Simulation summary

Within MS-B86bl, the (001) surface plane of CsAgBr2 (space group P4/nmm, tetragonal) (10.1 Å film) is found to have an electron affinity χ of 2.60 eV.
The (100) surface plane of RbCl3 (space group P-1, triclinic) (22.0 Å film) was studied in HSE12s (remark: doubtful: the run may have ended in a false, metastable or unconverged electronic or spin state), where its electron affinity χ equals 4.23 eV.
The (11-20) surface of Al3BN2P2 (space group P3m1) (8.2 Å film) was studied in r²SCAN, where its electron affinity χ equals 3.51 eV.
Within LDA, a 2D slab of PbCdI4 (space group C2/m, monoclinic) (1 layer) is found to have an electron affinity χ of 4.19 eV.
The (11-20) surface plane of LuCuZnAs2 (space group P3m1, trigonal) (6.0 Å film) was studied in r²SCAN, where its electron affinity χ equals 3.91 eV.
The (010) surface plane of YAlN2 (space group Pna2_1, orthorhombic) (10.5 Å film) was studied in LDA, where its electron affinity χ equals 2.16 eV.
A 2D slab of ZrSn2PtSe8 (space group C2, monoclinic) (1 layer) was studied in BEEF-vdW, where its electron affinity χ equals 5.28 eV.
Within HSE06, neutral I on the Cu site (I_Cu) in a sheet of copper iodide (36-atom cell) (remark: doubtful: a label or description may not fit the structure that was computed) is found to have an electron affinity χ of 5.53 eV.
A 2D slab of silicon monoselenide (space group Cmc2_1, orthorhombic) (2 layers) was studied in HSE06+D3 (remark: doubtful), where its electron affinity χ equals 4.15 eV.
Within BEEF-vdW, the (11-20) surface plane of NaGeP (space group P6_3mc, hexagonal) (10.9 Å film) is found to have an electron affinity χ of 3.43 eV.
The (100) surface plane of ordered Hg0.75Zn0.25Se (space group I-42m, tetragonal) (15.0 Å film) was studied in PBEsol, where its electron affinity χ equals 5.54 eV.
Within r²SCAN, the (100) surface plane of Ba4SnF10 (space group I4/m, tetragonal) (9.6 Å film) is found to have an electron affinity χ of 0.66 eV.